First-principles data

Task: estimate the ωB97M-V//r²SCAN+rVV10 result for the reaction O-ZnCl* + H2O → O-Zn(OH)* + HCl (co-reactant's ligand exchange; following O-H* + ZnCl2 → O-ZnCl* + HCl; the grafted Zn is bonded to one O and two OH of the surface) on hydroxylated β-Ga2O3(010), with 5.8 terminal OH and 5.8 bridging OH per nm² (1.37 nm² cell) (remark: r2SCAN+rVV10 missed its lab check on barriers; the barrier may be largely the molecule's release from another site; the reference surface relaxed to a lower form).
Answer: activation barrier relative to the adsorbed state 1.61 eV, transition-state energy relative to the separated reactants 0.79 eV, E_a,rev (from adsorbed products) 0.02 eV and overall activation energy, largest rise from any state to a later one, with desorption included 1.75 eV

Q: What does r²SCAN+rVV10 on r²SCAN geometries give for decohesion at a (100) layer of ruthenium atoms substituting for titanium in titanium nitride [No. 225] (2.79 Ru per nm² or 1 per 4 primitive cells of the plane, neutral cell, cut between atomic planes 2.12 Å apart, with Ti and N outermost on both sides) (remark: not checked against measurements; may depend on the slab's thickness)?
A: The segregation energy per Ru atom from the bulk to the relaxed fracture surface (negative for an embrittler) is -0.48 eV, the relative change in relaxed cleavage energy compared with the pristine crystal is -6.0 % and the relaxed cleavage energy (sum over both faces) is 3.36 J/m^2.